Computed values

- monoclinic Hf$_3$SnO$_8$ (space group P2, No. 3), (001) facet, against: GaAs: band alignment (HSE06, as a correction to r2SCAN) HSE06 conduction band offset relative to GaAs 1.10 eV, hole barrier height Φ$_h$ from GaAs (HSE06) 3.05 eV, barrier height min(Φ$_e$, Φ$_h$) from GaAs at the HSE06 level 1.10 eV
- GaAl2Sb3 (space group Cc): HSE06 HSE06 hole complexity factor 1.7, minimum effective mass of holes over all directions at the HSE06 level 0.33 m_e, maximum effective mass of holes over all directions with the HSE06 hybrid functional 0.37 m_e, minimum same-k energy spacing between the topmost valence band and the next near the valence band maximum in HSE06 0.01 eV, assured hole Fermi surface complexity factor (HSE06) 1.7, assured hole density-of-states effective mass (HSE06) 0.49 m_e
- orthorhombic Mg$_3$RhSn (space group Cmcm, No. 63), (110) facet: r2SCAN work function Φ 3.49 eV
- monoclinic Y$_5$Nb$_2$O$_{12}$ (space group C2/m, No. 12): r2SCAN+rVV10 density 5.39 g/cm^3, E$_{hull}$ (compound itself excluded from the hull) 19 meV atom⁻¹, cohesive energy 7.29 eV atom⁻¹
- orthorhombic BaTeS$_3$ (space group Pnma, No. 62): HSE06 calculated smallest valence-to-conduction band separation at the same k-point 2.95 eV, calculated band gap in the presence of spin-orbit coupling 2.69 eV
- tetragonal CaHfPt (space group P4/nmm, No. 129): r2SCAN magnetic moment per atom 0.00 μB per atom
- tetragonal AgAu$_5$Si (space group P4/mmm, No. 123), (112) facet: r2SCAN surface energy per unit area 0.85 J/m^2
- hexagonal ErPdSn (space group P-62m, No. 189): r2SCAN density 10.27 g/cm^3, E$_{hull}$ (compound itself excluded from the hull) -92 meV atom⁻¹, D(E$_F$) 0.34 per eV per atom